crystal, space group, functional, plasma frequency [eV], "vF,rms [×10⁵ m/s]", resistivity–mean free path product (ρλ) [×10⁻¹⁶ Ω m²], minimum unscreened plasma frequency [eV], maximum plasma frequency [eV], electrical resistivity times electron mean free path (ρ·λ) for transport along the best axis [×10⁻¹⁶ Ω m²]
rhombohedral IrPtCu₂, R-3m, DFT-r2SCAN, 6.21, 4.57, 7.38, 3.85, 7.10, 6.23